DFT results

compound & symmetry & theory & E_form [eV atom⁻¹] \\
\hline
BaAcAgO3 & Imm2, #44 & DFT-r2SCAN & -2.41 \\